Calculated properties

a-HfO2 (6.7 OH/nm²), surface Hf atom (bonded to 6 O, and to F of the adsorbate; 3.3 Å below the adsorbate-free surface's top heavy atom) beside intact adsorbed CH3F, areal coverage of 0.84 per square nanometer
functional: PBEsol ΔSCF on r2SCAN+rVV10 geometries
remark: its lab check passed, but had no case like this; one small patch, and a learned potential made the glass; less sure for a transition metal in a compound
ΔBE(Hf 4f7/2) vs. the substrate peak: 0.31 eV